Computed values

compound & symmetry & theory & Nb3Ga–Nb3Al mixing energy (Pm-3n endmembers as reference) [meV/atom] \\
\hline
ordered Nb3Al0.5Ga0.5 & Pm-3 & PET-OMAD-S (machine-learned potential) & -1.272 \\